Computed values

Ti3Ru2Cu in P4/mmm; DFT-PBEsol; electronic density of states near the Fermi level (within about 0.4 eV): 0.675 states/eV per atom
Mo3Al2C in P4132; vdW-DF-C09; electronic density of states near the Fermi level (within about 0.4 eV): 0.672 states/eV per atom
Ba3AlO5 in I4/mcm, Zn substituting for Al, 1 in 8; vdW-DF-cx; electronic density of states near the Fermi level (within about 0.4 eV): 0.886 states/eV per atom
Cr3As in Pm-3n, neutral H interstitial, 32-atom cell; DFT-r2SCAN; electronic density of states near the Fermi level (within about 0.4 eV): 0.822 states/eV per atom
Mo2BC in Cmcm, N substituting for C, 1 in 8; SOGGA11; electronic density of states near the Fermi level (within about 0.4 eV): 0.398 states/eV per atom
PtSSe2Y4 in No. 10; DFT-HSE06; electronic density of states near the Fermi level (within about 0.4 eV): 0.455 states/eV per atom
Mo2S8TiW in No. 25, substitutional Re on the Mo site (ReMo) (site 2 of 2), substituted fraction x = 1/4; GFN1-xTB (tight binding) (remark: doubtful: it relaxed to a cell whose proportions differ from the given one's by over 8%); electronic density of states near the Fermi level (within about 0.4 eV): 0.389 states/eV per atom
As2CuY in No. 12, neutral Cu on the Y site (CuY), supercell size: 32 atoms; DFT-PBEsol; electronic density of states near the Fermi level (within about 0.4 eV): 0.292 states/eV per atom
Sr2AgCu3As4 in P-4m2, neutral Cu vacancy (4-fold site), 30-atom cell; DFT-HSE06; electronic density of states near the Fermi level (within about 0.4 eV): 0.310 states/eV per atom
Co2MoNi in No. 119, substitutional vanadium on the Mo site, substituted fraction x = 1/9; MGGAC (remark: doubtful); electronic density of states near the Fermi level (within about 0.4 eV): 0.658 states/eV per atom; spin polarization near EF: 9.31 %; net spin magnetic moment per cell: 22.61 μ_B; maximum site-projected spin moment: 1.600 μ_B
anti-ThCr2Si2-type BiLa2O2, substitutional Lu on the Bi site (LuBi), substituted fraction x = 1/5; SCAN+rVV10 (remark: doubtful: a missing or small moment may come from starting with too little spin, or none); electronic density of states near the Fermi level (within about 0.4 eV): 0.205 states/eV per atom
Ba2Pt3Ga in Pmm2, neutral Ba interstitial, 24-atom cell; DFT-r2SCAN; electronic density of states near the Fermi level (within about 0.4 eV): 0.424 states/eV per atom
Al2InIr3 in No. 123, neutral Ir vacancy (VIr) (8-fold site), supercell size: 24 atoms; BLYP; electronic density of states near the Fermi level (within about 0.4 eV): 0.281 states/eV per atom
AsFr3 in No. 194; DFT-HSE06 (remark: doubtful: the average over energy may be far from the value at the Fermi level itself, and can even change the other way); electronic density of states near the Fermi level (within about 0.4 eV): 0.648 states/eV per atom
Hf5Te4 in No. 87, substitutional Sb on the Hf site (SbHf) (12-fold site), substituted fraction x = 1/15; HISS; electronic density of states near the Fermi level (within about 0.4 eV): 0.413 states/eV per atom
CNbV in No. 12; DFT-PBEsol; electronic density of states near the Fermi level (within about 0.4 eV): 0.613 states/eV per atom